Calculations on an O atom (bonded to 3 In and 1 Ga; 3.95 Å from the defect) at interstitial H (charge -1; as H on metal; nearest metals In at 1.8 Å, In at 1.9 Å, Ga at 3.1 Å, In at 3.2 Å and In at 3.4 Å) in non-crystalline In-Ga oxide of metal composition In:Ga = 3:1 with LAK on r2SCAN geometries (remark: such values missed their lab check; a learned potential made the glass; usually not the lowest form at this charge; includes a lasting rearrangement of the glass) yield a ¹⁷O quadrupole coupling constant (C_Q) of 2.46 MHz.

With r2SCAN-D4/SMD//B3LYP-D4 with no outer waters, we obtain for the aqueous conversion of [Ba(HO2)(H2O)8]⁺ (capped square antiprismatic, singlet, ligand bound by 1 O, protonated at O) to [Ba(HO2)(H2O)7]⁺ (square antiprismatic, singlet, ligand bound by 1 O, protonated at O) (balanced by liquid water; ligand, in any protonation state: peroxide) (remark: not checked against measurements) a standard Gibbs energy difference (products − reactants) at 25 °C of 0.3 kJ/mol.

With ωB97M-V//PBE0-D3(BJ), we obtain for the gas-phase reaction GeH3(NMe2) → GeH2 + HNMe2 (remark: not checked against measurements) a ΔH‡ (298 K), one step of 217.9 kJ/mol, a Gibbs activation energy of the one-step reaction at 298 K and 1 bar of 217 kJ/mol, a Gibbs activation energy of the one-step reaction at 500 K and 1 bar of 217 kJ/mol and a Gibbs activation energy of the one-step reaction at 700 K and 1 bar of 218 kJ/mol.

With rev-vdW-DF2//r2SCAN+rVV10, we obtain for hexafluoroacetylacetone (enol) adsorbed on fluorinated wurtzite ZnO(10-10), with 11.9 F per nm² (coverage 0.75 per nm², reacted: split into C5HO2F6 (on Zn) and H (on O), 1 O-H bond opened) (remark: not checked against measurements; the surface is metastable, as it has a lower form; other products may be lower) an adsorption energy of the reacted state relative to the gas-phase molecule (negative if exothermic) of -0.72 eV.

With r2SCAN on r2SCAN+rVV10 geometries, we obtain for a Ru atom (in C8H10O2Ru; bonded to 6 C, and to 2 Ru of the surface) of the adsorbed product of the step Ru(dmbd)(CO)3 → Ru(dmbd)(CO)2* + CO* (dmbd = 2,3-dimethylbutadiene) on pristine Ru(0001) (coverage 0.99 per nm²) (remark: the product may have lower forms) a net Bader charge of the ruthenium atom in the ground state of 0.53 e, a Q_Bader of Ru (final state, incl. core-hole charge) of 0.16 e and an extra electrons in the adsorbate's Bader volumes with the core hole relative to the ground state (overestimate of charge transfer) of 1.01.

With LC-ωPBE-D3(BJ)/SMD//B3LYP-D4 with no outer waters, we obtain for the aqueous equilibrium [Ce(H2O)8]³⁺ + Br⁻ ⇌ [CeBr(H2O)8]²⁺ (remark: the same calculation in ωB97M-V/SMD missed its lab check; the method's mean absolute error on like measurements is 8.8 log units) a log10 of the complex formation constant at 25 °C of 2.4.

With ωB97M-V/C-PCM//B3LYP-D4, we obtain for the aqueous oxidation of the Si-Si bond of SiH-Si across the dimer of a nine-atom cage cut from Si(100) and capped with H (a cluster model of silicon) by H2O2 (3 further explicit waters, etchant at 1 mol/L, multistep oxidation) (remark: this method missed its lab check; in ωB97M-V/SMD it lies below a neighboring minimum, so is no barrier from that side) a ΔG‡(TS1) relative to separated reactants (Si–O formation + 2 H transfers, 25 °C) of 114.4 kJ/mol.

With LAK on r2SCAN geometries, we obtain for an O atom (bonded to 1 In and 3 Ga; 3.16 Å from the defect) at an O vacancy (charge 0; the missing O was bonded to 1 In and 2 Ga; nearest metals Ga at 1.6 Å, Ga at 1.7 Å, In at 2.2 Å, In at 3.3 Å and Ga at 3.5 Å) in non-crystalline In-Ga oxide of metal composition In:Ga = 1:2 (remark: such values missed their lab check; a learned potential made the glass) a ¹⁷O quadrupole coupling constant (C_Q) of 1.96 MHz.